Calculated properties

formula  case  theory  Δ_rS(298 K, 1 bar) [J/(mol K)]  ZPE contribution to the enthalpy of reaction [kJ/mol]
the gas-phase ligand exchange Ir(acac)(CO)2 + AlH3 → IrH(CO)2 + AlH2(acac)  acac: acetylacetonate  ωB97X-D3(BJ)  40.9  5.7
gas-phase reaction Si(OCH3)3(CH2CH2CH3) + Si(OH)(CH3)(OSiH3)2 → Si(CH3)(OSiH3)2(OSi(OCH3)2(CH2CH2CH3)) + CH3OH  second reactant: a molecular model of a silanol beside a methyl; surface modeled: a low-k organosilicate  ωB97X-D3(BJ)  -59.2  4.2